First-principles data

Crystal, Symmetry, Method, Remark, Average electron effective mass [m0]
ordered Zn0.75Cd0.25S0.25Se0.5Te0.25, Cm, DFT-PBEsol, -, 0.09
Zn2BN2Cl, C2/c, DFT (r2SCAN), -, 0.38
CsRbTe, P42/mmc, DFT (r2SCAN), -, 0.33
CaB2ZrO6, R-3c, WC, -, 1.90
ordered PbHg0.5Zn1.5O3, P3m1, hybrid DFT (HSE06), -, 0.30
MgHgZn2Te4, P-4m2, DFT-PBEsol, -, 0.07
Cs4BeSb2, R-3m, DFT-PBEsol, -, 0.29
ZnIn2S2Se2, P1, DFT-PBEsol, -, 0.14
Cd3Sc3P3SeS2, Cm, DFT (r2SCAN), doubtful, 0.59
ordered Ba0.5Ca0.5F2, Cmcm, r2SCAN+D3(BJ), -, 0.67
MgLa2SiO6, R-3, DFT-PBEsol, -, 1.01
Cd5S3SeTe, Imm2, DFT (r2SCAN), -, 0.12